PBEsol predicts that Sc2Co3Cu2Au2 (Fmm2) has a density of states within about 0.4 eV of the Fermi energy of 0.731 states/eV per atom, a spin polarisation in the vicinity of the Fermi level of -33.16 % and a maximum site-projected spin moment of 1.363 μB.
HSE06 predicts that a V_S^{×} center (site 4 of 4) in Pt4S4Se3Te (P3m1) (36 atoms per supercell) has a density of states within about 0.4 eV of the Fermi energy of 0.124 states/eV per atom.
MS2 predicts that Ti3Mo2Rh (P4/mmm) has a density of states within about 0.4 eV of the Fermi energy of 1.019 states/eV per atom.
PBEsol predicts that Sc4Pt2AuAg (R-3m) has a density of states within about 0.4 eV of the Fermi energy of 0.748 states/eV per atom.
PBEsol predicts that Pt3Au2 (C2/m) has a density of states within about 0.4 eV of the Fermi energy of 0.959 states/eV per atom.
SCAN+rVV10 gives Sr3HfFeRuO9 (P3m1) a density of states within about 0.4 eV of the Fermi energy of 0.194 states/eV per atom, a spin polarisation in the vicinity of the Fermi level of 14.85 % and a maximum site-projected spin moment of 3.918 μB.
HSE12s predicts that a V_Cu^{×} center in ZrNiCuZn (F-43m) (32 atoms per supercell) has a density of states within about 0.4 eV of the Fermi energy of 0.613 states/eV per atom.
HISS gives Zr2Nb3Fe (R-3m) a density of states within about 0.4 eV of the Fermi energy of 0.569 states/eV per atom.
r2SCAN+D3(BJ) predicts that a Te_Ti^{×} center in titanium ditelluride (TiTe2) (R-3m) (36 atoms per supercell) has a density of states within about 0.4 eV of the Fermi energy of 0.456 states/eV per atom.
LDA predicts that a Bi_Ge center in Hf2Ge (I4/mcm) (1/8 substitution) has a density of states within about 0.4 eV of the Fermi energy of 0.440 states/eV per atom.
r2SCAN-L gives a Vac_V^{×} center (site 2 of 4) in V8GaC4 (P-1) (26 atoms per supercell) a density of states within about 0.4 eV of the Fermi energy of 0.660 states/eV per atom.
vdW-DF3-opt1 predicts that In substituting for Au (site 3 of 3) in Sr2Au4Ga3Al (C222) (1 in 12) has a density of states within about 0.4 eV of the Fermi energy of 0.431 states/eV per atom.
v2-sregTM predicts that a H_i^{×} center in NbV2 (Fd-3m) (24 atoms per supercell) has a density of states within about 0.4 eV of the Fermi energy of 1.213 states/eV per atom.
PBEsol predicts that a Pb_Bi center in Sr3Pd4Bi2Sb2 (P-3m1) (1/8 substitution) has a density of states within about 0.4 eV of the Fermi energy of 0.357 states/eV per atom.
r2SCAN+SOC predicts that a Ru_W center in tungsten diarsenide (WAs2) (C2/m) (1/12 substitution) has a density of states within about 0.4 eV of the Fermi energy of 0.362 states/eV per atom.
r2SCAN+SOC predicts that Ca5InGa2 (Fmmm) has a density of states within about 0.4 eV of the Fermi energy of 0.706 states/eV per atom.